1. monoclinic HfO2 in P21/c, S on O's site next to Sr on Hf's site, charge -2, on the O site with 3 Hf at 2.04 to 2.14 Å: DFT-r2SCAN (remark: such values missed their lab check) O 1s BE(defective) − BE(pristine), initial state only, 2-atom mean for the higher-valued of 2 kinds of site at 3.5 Å from the defect centre -0.51 eV, O 1s E_B(defective) − E_B(pristine) in the initial-state picture for an atom 3.6 Å from the defect centre -0.82 eV, O 1s E_B(defective) − E_B(pristine) in the initial-state picture for an atom 3.8 Å from the defect centre -0.35 eV, O 1s E_B(defective) − E_B(pristine) in the initial-state picture for an atom 3.9 Å from the defect centre -0.58 eV